DFT results

* Ga3AsSb2 [P3m1, no. 156]: DFT (r2SCAN) density 5.443 g/cc, mean nearest-neighbour (NN) spacing 2.553 angstrom, unit cell dimension a 4.234 angstrom, cell parameter along the c axis 10.37 angstrom, average distance from the Ga site to its 4 nearest neighbors 2.593 angstrom
* CrCu5 [Cmmm, no. 65]: DFT (r2SCAN) density 8.458 g/cc, mean nearest-neighbour (NN) spacing 2.536 angstrom, unit cell dimension a 3.693 angstrom, unit-cell edge length b 10.83 angstrom, cell parameter along the c axis 3.631 angstrom, average distance from the Cu site to its 12 nearest neighbors 2.574 angstrom
* MgZn3Se4 [P-43m, no. 215]: DFT (r2SCAN) density 4.717 g/cc, mean nearest-neighbour (NN) spacing 2.474 angstrom, unit cell dimension a 5.737 angstrom, average distance from the Se site to its 4 nearest neighbors 2.485 angstrom
* MgTiIrAl [F-43m], +0.8% biaxial strain in the (001) plane: DFT (r2SCAN) density 8.016 g/cc, mean nearest-neighbour (NN) spacing 2.697 angstrom, minimum first-shell distance around Al 2.697 angstrom, largest Al–ligand distance in the first coordination shell 2.697 angstrom, ε_zz (z normal to the (001) plane) -0.956 %
* ZrAuCd2 [P4/mmm, no. 123]: DFT (r2SCAN) density 10.54 g/cc, mean nearest-neighbour (NN) spacing 2.967 angstrom, unit cell dimension a 4.196 angstrom, cell parameter along the c axis 4.590 angstrom, average distance from the Cd site to its 12 nearest neighbors 3.062 angstrom
* TiW2C2 [Immm, no. 71]: DFT (r2SCAN) density 12.44 g/cc, mean nearest-neighbour (NN) spacing 2.108 angstrom, unit cell dimension a 3.016 angstrom, unit-cell edge length b 4.284 angstrom, cell parameter along the c axis 9.080 angstrom, average distance from the W site to its 4 nearest neighbors 2.124 angstrom
* WCu4 [I4/mmm, no. 139]: DFT (r2SCAN) density 11.71 g/cc, mean nearest-neighbour (NN) spacing 2.536 angstrom, unit cell dimension a 2.606 angstrom, cell parameter along the c axis 18.30 angstrom, average distance from the Cu site to its 12 nearest neighbors 2.582 angstrom
* MgZnCdSe2Te [P1, no. 1]: DFT (PBEsol) density 4.934 g/cc, mean nearest-neighbour (NN) spacing 2.530 angstrom, unit cell dimension a 7.352 angstrom, unit-cell edge length b 7.370 angstrom, cell parameter along the c axis 7.384 angstrom, average distance between Zn and its 4 nearest neighbours 2.519 angstrom